First-principles data

formula  symmetry  method  resistivity times mean free path along worst axis [×10⁻¹⁶ Ω m²]
GdMn12  Imm2  DFT-r2SCAN  131